DFT results

| formula | space group | system | theory | remark | electron affinity (EA) [eV] |
|---|---|---|---|---|---|
| BiSb₃Se₂Te₄ | Pm | atomically thin sheet, thickness 1 layer | PBE+D3(BJ) | doubtful | 4.10 |